MACE-MPA-0 (machine-learned potential) gives SnSi7 [P-43m] a shear modulus (Hill average) of 39.59 GPa, a Young's modulus (Hill average) of 102.2 GPa, an elastic constant C11 of 121.8 GPa, an elastic constant C12 of 61.02 GPa, an elastic constant C44 of 47.27 GPa and a Poisson's ratio (Hill average) of 0.290. rSCAN gives Li3TaO4 [Pmn21] an electron effective mass of 0.69 m_e. SevenNet-l3i5 (machine-learned potential) predicts that Fe1 Mn1 V2 [P4/mmm] has a lowest optical phonon at the zone centre (negative if imaginary) of 105.3 cm⁻¹. PET-OMat-S (machine-learned potential) predicts that RuNiAl2 [P4/mmm] (remark: without LO-TO splitting) has a highest zone-center phonon of 380 cm-1. GW (G₀W₀@PBEsol) predicts that lithium bismuthate (LiBiO3) [R-3] has a theoretical smallest direct gap of 2.364 eV. When LiBiO3 (Pccn) is measured, the optical gap is 1.8 eV (diffuse reflectance). GFN1-xTB (tight binding) gives Al3 As2 P1 [P3m1] (+1% biaxial strain parallel to (0001)) an energy relative to the unstrained cell of 1.843 meV/atom and a mean in-plane stress, positive in tension of 1.346 GPa. MACE-MPA-0 (machine-learned potential) gives Lu1 O3 Y1 [P3m1] (remark: without LO-TO splitting) a highest zone-center phonon of 493 cm-1. PBEsol gives zinc-blende cadmium monosulfide [F-43m] (under uniaxial strain of -2% in the [001] direction) an energy relative to the unstrained cell of 0.857 meV/atom and a uniaxial stress, positive in tension of -0.513 GPa. SevenNet-0 (machine-learned potential) predicts that Ti2MoN3 [P-3m1] has a volume of 9.8 Å³/atom. PBEsol predicts that CoNiGeSi [P4mm] has a formation energy of -0.38 eV/atom. PBEsol gives As1 B1 In1 N1 [R3m] a volume of 14.8 Å³/atom. RPBE gives La3 N3 O4 Ti2 [Immm] a volume of 13.9 Å³/atom. GFN1-xTB (tight binding) gives In3Ga2P5 [R3m] (-0.75% uniaxial strain along [11-20]) an energy relative to the unstrained cell of 0.354 meV/atom and a uniaxial stress, positive in tension of -0.624 GPa. PBEsol predicts that Hf1 O8 Si1 Zr2 [C222] (fixed HfZr2TiO8 cell) has a theoretical smallest direct gap of 3.391 eV. HSE06+D3(BJ) predicts that Bi1 Cl6 Li1 [R-3] (under uniaxial strain of +1% in the [0001] direction) has a theoretical band gap of 1.81 eV. PBE gives Pb2 S1 Se1 [Pmm2] a volume of 28.8 Å³/atom.